Calculated properties

- monoclinic HfO2 in P2_1/c, defect pair of an interstitial Cu atom and Sr substituting for Hf, charge +2, spin 1/2, about C1 symmetry, nucleus: Hf with 7 O at 2.01 to 2.45 Å, 2.04 Å from the atom with the most spin: HSE (remark: the isotropic part lacks core polarization) ¹⁷⁷Hf isotropic hyperfine parameter a_iso -23.8 MHz, dipolar ¹⁷⁷Hf hyperfine coupling constant T (A∥ = a_iso + 2T) -0.97 MHz